First-principles data

BN [F4̄3m, #216], Ruᵢ diffusion, path: the lowest for long-range travel, charge +2
functional: HSE06
remark: not checked against measurements
lowest principal value of the saddle's elastic dipole less the ground state's orientation average (positive if it expands the crystal): -12.9 eV
middle principal value of the saddle's elastic dipole less the ground state's orientation average (positive if it expands the crystal): -3.2 eV
highest principal value of the saddle's elastic dipole less the ground state's orientation average (positive if it expands the crystal): 5.3 eV

zinc blende InP [F4̄3m, #216], Cuᵢ diffusion, path: the lowest for long-range travel, charge +1
functional: r2SCAN
remark: this method missed its lab check
lowest principal value of the saddle's elastic dipole less the ground state's orientation average (positive if it expands the crystal): -2.3 eV
middle principal value of the saddle's elastic dipole less the ground state's orientation average (positive if it expands the crystal): -1.8 eV
highest principal value of the saddle's elastic dipole less the ground state's orientation average (positive if it expands the crystal): 1.7 eV

rutile SnO₂, Cᵢ diffusion, path: the lowest for long-range travel along one line, charge +4
functional: r2SCAN
remark: a rival form or path lies close; not checked against measurements
lowest principal value of the saddle's elastic dipole less the ground state's orientation average (positive if it expands the crystal): -14.2 eV
middle principal value of the saddle's elastic dipole less the ground state's orientation average (positive if it expands the crystal): 2.3 eV
highest principal value of the saddle's elastic dipole less the ground state's orientation average (positive if it expands the crystal): 10.6 eV

low quartz (SiO₂), Ptᵢ diffusion, path: the lowest for long-range travel along one line, charge 0
functional: r2SCAN
remark: a rival form or path lies close; not checked against measurements
lowest principal value of the saddle's elastic dipole less the ground state's orientation average (positive if it expands the crystal): -3.2 eV
middle principal value of the saddle's elastic dipole less the ground state's orientation average (positive if it expands the crystal): 0.6 eV
highest principal value of the saddle's elastic dipole less the ground state's orientation average (positive if it expands the crystal): 2.7 eV